{"compound": "substitutional C on Si site 4 (1 Ti and 4 Si neighbors) in layer 2 of the a-Ti0.50Si0.50/Si interface (sample 7)", "method": "DFT-r2SCAN", "volume added by the dopant [Å³]": -3.35, "energy left once the dopant is taken out [eV]": 0.012, "volume change left once the dopant is taken out, in size [Å³]": 2.7}
{"compound": "oxygen on Pt(111), after 1 L of O2 at 450 K", "method": "kinetic Monte Carlo on r2SCAN (VASP)", "oxygen coverage [ML]": 0.01}
{"compound": "clean Mo Σ3(112) GB", "method": "DFT-r2SCAN", "boundary energy [J/m²]": 0.68, "excess volume [Å]": 0.0680, "specific resistance [fΩ m²]": 0.586}
{"compound": "O_ads on Co(0001) (O2 dose 3 L, dosing temperature 300 K)", "method": "kinetic Monte Carlo on the mean of r2SCAN and BEEF-vdW", "remark": "a bulk oxide is more stable", "oxygen coverage [ML]": 0.31}
{"compound": "substitutional Ga on Si site 1 (1 Ge and 3 Si neighbours) in plane 3 of the a-Ti0.50(Si,Ge)0.50/Si0.5Ge0.5 contact (wide sample 3)", "method": "DFT-r2SCAN", "volume added by the dopant [Å³]": 0.959, "energy left once the dopant is taken out [eV]": 0.00014, "volume change left once the dopant is taken out, in size [Å³]": 0.058}
{"compound": "B-doped Ir Σ11(113) GB (interstitial site 1)", "method": "r2SCAN (our DFT code, on a learned potential's structure)", "specific resistance [fΩ m²]": 0.422}
{"compound": "P_Si at the a-Co0.50Si0.50/Si contact (plane 4, site 3, 4 Si neighbours, sample 2)", "method": "HSE06 + spin-orbit coupling", "segregation energy from the bulk [eV]": -0.69, "shift of the electron barrier [eV]": -1.04}
{"compound": "Se-doped a-Ti0.50Si0.50/Si contact (wide sample 3, dopant on Si site 6 in the film, next to 7 Ti + 2 Si)", "method": "a tunnelling model on HSE06 + spin-orbit coupling", "log10 of the contact resistivity in Ω cm²": -9.22}